Task: estimate the DFT-PBEsol result for Hg_In in AlGa2InP4 (Pm) (1/4 substitution).
Answer: theoretical widest gap near the Fermi level 0.940 eV and theoretical gap between filled and empty levels 0.000 eV

Task: estimate the DFT (r2SCAN) result for the SnVTi2(110) surface (P4/mmm) (11.7 Å thick film).
Answer: density of states within about 0.2 eV of the Fermi level 1.025 states/eV per atom

Task: estimate the Stillinger-Weber (force field) result for ZnCd3S3Te (P3m1).
Answer: bulk modulus 70 GPa

Q: What does DFT-PBEsol give for the chalcopyrite GaAgS2(110) surface (4.0 Å thick film)?
A: The surface energy is 0.37 J/m².

Q: What does hybrid DFT (HSE06) give for the AuK5P2(11-20) surface (R-3m) (11.1 Å thick film)?
A: The theoretical band gap is 0.65 eV.

Task: estimate the DFT (LDA) result for Al_S (site 2 of 3) in ZrS3 (P21/m) (1/36 substitution) (remark: doubtful).
Answer: net spin moment of the cell 0.000 μB and largest spin moment on one atom 0.000 μB

Q: What does rev-vdW-DF2 give for Si_i (q = 0) in PtY3Mg3Si2 (P-62m) (27 atoms per supercell, pure elements as reference) (remark: doubtful: it includes the strain energy of another functional's geometry)?
A: The formation energy is 1.97 eV.

Task: estimate the mBEEF result for the Sn2InSb(110) surface (I-42d) (4.6 Å thick film).
Answer: electron affinity 4.38 eV